Simulation summary

DD-r2SCANH predicts that a neutral Nb-site vacancy in orthorhombic Cs5Nb2S4Br9 (Immm) (40-atom cell) has a computed largest eigenvalue gap in the neighborhood of the Fermi level of 2.920 eV, a computed E_LUMO − E_HOMO of 2.920 eV, a total spin magnetic moment of the cell of 1 μB and a largest atomic spin magnetic moment of 0.366 μB. PBEsol gives Mg2TiAu3 (P4/mmm) a bulk modulus K of 107 GPa. r2SCAN+SOC predicts that the (100) face of monoclinic TaNb10 (C2/m) (16.2 Å film) has a WF of 3.96 eV. r2SCAN+D3(BJ)-ATM gives the (100) face of monoclinic Lu2O3 (C2/m) (11.2 Å film) an ionisation energy of 5.45 eV. HSE06 gives a (001) surface slab of La3Ni3Ge2 (about 8 Å thick (on the ordered crystal's own axes)) an electronic density of states near the Fermi level (within about 0.2 eV) of 0.591 states/eV per atom. PBEsol gives rhombohedral In5NAs3Sb (R3m) a ΔE_f of 0.04 eV per atom. SevenNet-0 (machine-learned potential) gives Cu7Ag (P-6m2) a transverse elastic wave velocity in the polycrystal of 2.053 km/s and a Θ_D (elastic) of 296.1 K. rVV10 gives a sheet of CoSeS (P3m1) (3 layers) an electronic density of states near the Fermi level (within about 0.2 eV) of 0.750 states/eV per atom. PBEsol gives a neutral Al-site vacancy in tetragonal CoPtNi2Al4 (I4/mmm) (32-atom cell) an electronic density of states near the Fermi level (within about 0.4 eV) of 0.493 states/eV per atom, a spin polarization near the Fermi level of -5.99 %, a total spin magnetic moment of the cell of 3.124 μB and a largest atomic spin magnetic moment of 0.731 μB. BEEF-vdW predicts that orthorhombic HfTi5In6 (Immm) has an electronic density of states near the Fermi level (within about 0.4 eV) of 0.869 states/eV per atom. WC predicts that a (100) film of MnAu3 (about 8 Å thick) has a spin polarization near the Fermi level of -30.82 % and a largest atomic spin magnetic moment of 4.382 μB. r2SCAN gives the (110) surface of Sr2P2O7 (C2/m) (17.0 Å film) a conduction band minimum below the vacuum level of 0.70 eV.